PBEsol predicts that a substitutional N impurity at the C site (NC) in Si₅C [Cmc2₁, orthorhombic] (1 in 6) has a density of states within about 0.4 eV of the Fermi level of 0.126 states/eV per atom.
r2SCAN+SOC predicts that the (112̄0) facet of Hf₄InC₂Sb [P6̄m2, hexagonal] (5.0 Å film) (remark: doubtful: it includes the strain energy of another functional's geometry) has a surface energy of 2.0 J/m2.
PBEsol gives a (101) thin film of CoIn₂ (about 8 Å thick, with Fe for the outermost Co) a density of states within about 0.2 eV of the Fermi level of 0.839 states/eV per atom, a spin polarisation near the Fermi level of -23.93 % and a largest spin moment on one atom of 1.906 μB.
MACE-MPA-0 (machine-learned potential) predicts that CaCo4As2 [P42/mnm] has a bulk modulus of 138 GPa.
HSE06 gives TaNbRu₆ [I4/mmm, tetragonal] a density of states within about 0.4 eV of the Fermi level of 0.856 states/eV per atom.
PBEsol+SOC predicts that a substitutional S impurity at the O site (SO) (site 3 of 4) in Rb₄CuSi₂O₇ [P1̄, triclinic] (1 in 14) has a net spin moment of the cell of 1.997 μB, a largest spin moment on one atom of 0.522 μB and a largest orbital moment on one atom, in size of 0.044 μB.
r²SCAN gives a substitutional Pt impurity at the Pd site (PtPd) in SrPdIn [Pnma, orthorhombic] (1 in 8) a substitution energy of -0.5 eV.
HSE06+D3(BJ) gives La₂SeF₂Cl₂ [R3̄m, rhombohedral] a calculated widest gap near the Fermi level of 3.677 eV and a calculated gap between filled and empty levels of 3.677 eV.
EAM (force field) predicts that the (101̄1) facet of Au₇Ag₆ [R3̄m, rhombohedral] (13.9 Å film) has a surface energy of 0.9 J/m2.
r²SCAN predicts that In2Al5GaP6Sb2 [Cm] has a density of 3.759 g/cm³, a mean distance to the nearest neighbour of 2.434 Å, a lattice constant a of 27.70 Å, a lattice constant b of 4.057 Å, a lattice constant c of 7.019 Å and a β of the conventional cell of 104.7 °.
HSE12s+SOC predicts that a neutral Zr-site vacancy (VZr) in Zr₃Ni₄Si₂ [P31m, trigonal] (27-atom cell) has a density of states within about 0.4 eV of the Fermi level of 0.528 states/eV per atom.
TM predicts that a substitutional Si impurity at the P site (SiP) (site 3 of 6) in In₃Ga₄P₆As [Imm2, orthorhombic] (1 in 12) (remark: doubtful: it includes the strain energy of another functional's geometry) has a substitution energy of 1.7 eV.